{"compound": "bare α-quartz SiO2(0001) reconstructed with surface Si-O-Si bridges", "system": "band of the antisymmetric C-H stretch of CH3 bonded to Si (6 modes per cell) at the reacting site after the step SiMe3(NMe2) → SiMe3* + NMe2*, 1.4 nm² supercell", "method": "r2SCAN+rVV10", "remark": "such values missed their lab check in r2SCAN+rVV10; the product may have lower forms", "harmonic vibrational frequency of the band's lowest mode [1/cm]": 3093, "harmonic frequency ω of the band's highest-frequency mode [1/cm]": 3139, "harmonic IR band position for out-of-plane polarization [1/cm]": 3100, "harmonic IR band position for light polarized parallel to the surface [1/cm]": 3109}
{"compound": "zb-GaN:Li,Si with Li on 4.17% and Si on 8.33% of cation sites", "system": "fully relaxed Ga42Si4Li2N48 supercell, one special quasi-random structure", "method": "HSE06 on r2SCAN+rVV10 geometries", "remark": "this method missed its lab check", "calculated band gap (counting any defect levels) [eV]": 2.61}